First-principles data

Calculations on In at the coincidence boundary between Mo (110) and 3C-SiC (111) terminated by Si (most stable site, solute coverage 1 atom per 0.84 nm², 6:5 coincidence cell, 19.5° rotation, SiC strained 2.3% and 0.2%) with DFT-r2SCAN (remark: an idealized interface, with no sites tried inside the SiC) yield a nearest Mo neighbour distance from the In solute of 2.75 Å, a Q_Bader(In solute) of -0.12 e, a magnetic moment of the In solute (Hirshfeld) of 0.00 Bohr magnetons and an In solute Voronoi volume of 16.9 Å³.